Calculated properties

amorphous SiO2 with 4.1 OH per nm², reaction benzotriazole → C6H4N3* + H* (by N-H scission, opening one of the surface's Si-O bonds), 1.45 nm² cell by HSE06-D3(BJ)//r²SCAN+rVV10 (remark: not checked against measurements; one patch of a glass that a learned potential made; the slab has a lower form) → reaction energy (from the separated reactants to the adsorbed products) -0.48 eV